Computed values

At the r2SCAN level, WTiO4 (Pmn21) (remark: doubtful: it includes the strain energy of another functional's geometry) shows an E_f of -2.63 eV/atom. At the SCAN level, Sr2RuSnO6 (C2/m) (remark: doubtful: it includes the strain energy of another functional's geometry) shows an E_f of -2.26 eV/atom.